First-principles data

According to r²SCAN+rVV10, a freestanding (111)-oriented film of R3-phase HfO2 (5 cation layers thick) (indexed on a 5.1 × 5.1 × 5.1 Å cell, with 1 × (OH⁻ added on the positive face and H⁺ added on the negative face) per 44 Å² cell, faces named by its polarization as cut) (remark: not checked against measurements) has an energy of the parent bulk crystal relative to the bulk monoclinic (P21/c) phase of 189.1 meV per cation. At the PBEsol on r²SCAN+rVV10 geometries level, an unsupported 8-cation-layer ZrO2 (100) slab cleaved from the tetragonal P42/nmc phase (Miller indices refer to a 3.6 × 3.6 × 5.2 Å cell, 3 O per 37 Å² cell on each surface replaced by 2 F each) (remark: not checked against measurements) shows an energy of the parent bulk crystal relative to the bulk monoclinic (P21/c) phase of 78.7 meV per cation. At the one-shot HSE06 on r²SCAN+rVV10 orbitals and geometries level, a free-standing (011) slab of polar orthorhombic (Pca21) Hf0.5Zr0.5O2 with 8 cation layers (polar axis along c, alternating Hf and Zr planes, 2 OH⁻ adsorbed on the positive surface and 2 H⁺ on the negative surface per 37 Å² cell) (remark: not checked against measurements) shows an energy of the parent bulk crystal relative to the bulk monoclinic (P21/c) phase of 66.1 meV per cation.